Task: estimate the r²SCAN result for rhombohedral Rb8Sr6Lu6SnTe7O42 (R-3).
Answer: density 6.77 g/cm^3, energy relative to the most stable decomposition products -15 meV atom⁻¹ and cohesive energy 4.96 eV atom⁻¹

Q: What does r2SCAN+U give for trigonal Ba2Ni2TeIO12 (P312)?
A: The density is 5.34 g/cm^3 and the energy relative to the most stable decomposition products is 10 meV atom⁻¹.

Q: What does r²SCAN give for tetragonal TaAu2 (I4/mmm)?
A: The density is 18.13 g/cm^3, the energy relative to the most stable decomposition products is 6 meV atom⁻¹, the cohesive energy is 5.03 eV atom⁻¹ and the density of states at the Fermi level is 0.41 per eV per atom.

Q: What does r2SCAN+rVV10 give for monoclinic VPdCuP2 (C2/m)?
A: The density is 6.71 g/cm^3, the energy relative to the most stable decomposition products is 93 meV atom⁻¹, the cohesive energy is 4.60 eV atom⁻¹ and the density of states at the Fermi level is 0.46 per eV per atom.

Q: What does r2SCAN+rVV10 give for orthorhombic Fe2PdS4 (Imma)?
A: The density is 4.77 g/cm^3, the energy relative to the most stable decomposition products is 63 meV atom⁻¹, the cohesive energy is 4.27 eV atom⁻¹ and the density of states at the Fermi level is 0.75 per eV per atom.

Task: estimate the r2SCAN+rVV10 result for Au2ZrOSe4 (P21/m).
Answer: density 7.40 g/cm^3, energy relative to the most stable decomposition products 91 meV atom⁻¹, cohesive energy 4.38 eV atom⁻¹ and density of states at the Fermi level 0.08 per eV per atom

Task: estimate the r²SCAN result for RbPaN2 (R-3m).
Answer: density 7.56 g/cm^3, energy relative to the most stable decomposition products -49 meV atom⁻¹ and cohesive energy 5.53 eV atom⁻¹

Task: estimate the r2SCAN+rVV10 result for tetragonal NaLi3Sr2S4 (P4/nmm).
Answer: density 2.77 g/cm^3, energy relative to the most stable decomposition products 24 meV atom⁻¹ and cohesive energy 4.07 eV atom⁻¹

Task: estimate the r2SCAN+U result for hexagonal CuFeIn2O5 (P-6m2).
Answer: density 6.24 g/cm^3

Q: What does r2SCAN+rVV10 give for monoclinic Al2HfTe5 (C2/m)?
A: The density is 5.54 g/cm^3, the energy relative to the most stable decomposition products is 26 meV atom⁻¹, the cohesive energy is 4.01 eV atom⁻¹ and the density of states at the Fermi level is 0.11 per eV per atom.

Task: estimate the r²SCAN result for hexagonal Zr3AlB8 (P6/mmm).
Answer: density 5.43 g/cm^3, energy relative to the most stable decomposition products 58 meV atom⁻¹, cohesive energy 6.60 eV atom⁻¹ and density of states at the Fermi level 0.14 per eV per atom

Task: estimate the r²SCAN result for Nb2CS (Pmmn) (no spin).
Answer: density 6.71 g/cm^3, cohesive energy 6.71 eV atom⁻¹ and density of states at the Fermi level 0.354 per eV per atom